Task: estimate the SevenNet-0 (machine-learned potential) result for TaNb2Ru3Ni3Cu3 [P-1] (remark: doubtful: it relaxed to a cell whose proportions differ from the given one's by over 8%).
Answer: transverse wave speed cT in a polycrystalline solid 1.590 km/s and Debye temperature from elastic constants 224.1 K

Q: What does PBEsol+DMFT give for HfZrVN3 [P-6m2]?
A: The maximum PM-phase persistent d-shell moment is 0.399 μ_B, the highest instantaneous on-site magnetic moment of the d electrons is 1.762 μ_B and the quasiparticle mass enhancement is 1.215.

Q: What does MACE-MPA-0 (machine-learned potential) give for La2PdZnAs2O2 [P-4m2] (+2.4% biaxial strain in the (110) plane, other dimensions held)?
A: The lowest zone-center optical phonon frequency (negative if imaginary) is 34.87 1/cm.

Task: estimate the r²SCAN result for LiAgMgSiSe3Te [P1].
Answer: cell volume per atom 25.7 Å³ per atom

Task: estimate the r²SCAN result for Mg2CdZnSe4 [P-4m2] (-1% biaxial strain in the (110) plane).
Answer: E(ε) − E(0) 0.873 meV per atom and ⟨σ∥⟩ (tension positive) -0.545 GPa

Task: estimate the TASK result for CsRbKP [F-43m].
Answer: orientationally averaged effective hole mass (harmonic average) 1.291 m0

Task: estimate the GGA-PBEsol result for CdRuNiPb [F-43m].
Answer: lowest zone-center optical phonon frequency (negative if imaginary) 112.9 1/cm

Task: estimate the r²SCAN result for Cs2SrSn2Se4 [C2/m] (remark: doubtful).
Answer: orientationally averaged effective hole mass (harmonic average) 0.612 m0